Calculated properties

Task: estimate the DFT (PBE) result for Sc4Pd3PtSb4 in P-43m, #215 (remark: doubtful: it includes the strain energy of another functional's geometry).
Answer: energy of mixing from ScPdSb and ScPtSb in the F-43m structure 1.025 meV/atom

Q: What does rev-vdW-DF2 give for a (11-20)-oriented ordered Cd0.5Zn0.5Se surface in P3m1, #156 (8.3 Å film)?
A: The electron affinity is 4.34 eV.

Q: What does DFT (PBE) give for rock-salt NaBr in Fm-3m?
A: The bulk modulus is 20 GPa.
In the lab, it shows a bulk modulus of 20 GPa (298 K).

Task: estimate the RPBE result for the (11-20) surface of HgCdSe2 in P3m1 (8.8 Å film).
Answer: calculated band gap 1.16 eV